Task: estimate the PET-MAD-S 1.6 (machine-learned potential) result for Pd₂Zr₂Hf₂AgMg in P4mm (m/n superlattice, m = 1, n = 1).
Answer: elastic constant C44 64.48 GPa, Hill-averaged Poisson ratio 0.290, polycrystalline longitudinal sound velocity 3.906 km/s, polycrystalline shear wave velocity 2.122 km/s and θD from the mean sound velocity 261.6 K

Task: estimate the PET-OMat-S+D3(BJ) (machine-learned potential) result for Mg₂CaSe₃ in P-3m1.
Answer: elastic constant C44 47.72 GPa, highest Γ-point phonon frequency of the simulation cell 315.6 cm-1, Hill-averaged Poisson ratio 0.217, polycrystalline longitudinal sound velocity 5.347 km/s, polycrystalline shear wave velocity 3.215 km/s and θD from the mean sound velocity 379.8 K

Q: What does PET-OMat-S (machine-learned potential) give for RhMn₃Ti₂Zr₂ in P4/mmm (m/n superlattice, m = 4, n = 4) (remark: doubtful: it relaxed to a cell whose proportions differ from the given one's by over 8%)?
A: The elastic constant C44 is 39.46 GPa, the Hill-averaged Poisson ratio is 0.341, the polycrystalline longitudinal sound velocity is 5.413 km/s, the polycrystalline shear wave velocity is 2.662 km/s and the θD from the mean sound velocity is 359.6 K.

Q: What does PET-MAD-S 1.6 (machine-learned potential) give for HfSb2 in P4/nmm?
A: The elastic constant C44 is 34.42 GPa, the Hill-averaged Poisson ratio is 0.305, the polycrystalline longitudinal sound velocity is 3.860 km/s, the polycrystalline shear wave velocity is 2.046 km/s and the θD from the mean sound velocity is 235.3 K.